{"compound": "rutile GeO2", "space_group": "P42/mnm", "system": "-0.8% uniaxial strain along [001]", "method": "hybrid DFT (HSE06)", "calculated band-gap energy [eV]": 3.79, "experimental value": "unstrained GeO2 (rutile, P42/mnm): band gap = 4.6 eV"}
{"compound": "MgPbF6", "space_group": "Fm-3m", "method": "DD-r2SCANH", "calculated band-gap energy [eV]": 9.17}
{"compound": "ScPdAuSn", "space_group": "F-43m", "method": "DFT (PBEsol)", "E_f [eV per atom]": -0.75}
{"compound": "ordered Si0.5Sn0.5", "space_group": "Pmma", "system": "+2.4% biaxial strain in the (001) plane", "method": "GFN1-xTB (tight binding)", "E_strain [meV/atom]": 7.492, "average in-plane normal stress (+ tensile, − compressive) [GPa]": 1.741}
{"compound": "Al5P2As2Bi", "space_group": "R3m", "method": "DFT (r2SCAN)", "E_f [eV per atom]": -0.48}
{"compound": "Cu3SbTe4", "space_group": "I-42m", "method": "DFT (PBEsol)", "min. optical phonon freq. at Γ (imag. as negative) [1/cm]": 49.16}
{"compound": "VW3CN3", "space_group": "Pmm2", "method": "r2SCAN-L", "E_f [eV per atom]": -0.53}
{"compound": "MgAlGaSnAs4", "space_group": "I-4", "system": "at 1 GPa", "method": "r2SCAN+D3(BJ)", "calculated band-gap energy [eV]": 1.32}
{"compound": "CsKAsH", "space_group": "P3m1", "method": "DFT (PBEsol)", "E_f [eV per atom]": -0.32}
{"compound": "ordered Si0.5Ge0.5", "space_group": "P21", "method": "GLLB-SC", "calculated band-gap energy [eV]": 1.38, "experimental value": "Si0.5Ge0.5 (alloy, amorphous): optical gap = 1.43 eV (film, hydrogenated a-Si,Ge:H, about 50 at.% Ge, magnetron sputtered, Tauc plot)"}
{"compound": "AgInSO5", "space_group": "C2/c", "method": "DFT (PBEsol)", "calculated smallest direct gap [eV]": 1.700}
{"compound": "Ti3ReNi2", "space_group": "P4/mmm", "method": "OFR2", "cell volume per atom [A^3/atom]": 13.8}
{"compound": "KAgRbIrH6", "space_group": "F-43m", "method": "B1WC", "cell volume per atom [A^3/atom]": 13.3}
{"compound": "Pt3Au2", "space_group": "P-3m1", "method": "hybrid DFT (HSE06)", "calculated band-gap energy [eV]": 0.00}
{"compound": "TiMoSe3Te", "space_group": "P3m1", "method": "rVV10", "E_f [eV per atom]": -0.66}
{"compound": "AcRhH6", "space_group": "R-3m", "method": "PET-OMat-S (machine-learned potential)", "E_f [eV per atom]": -0.49}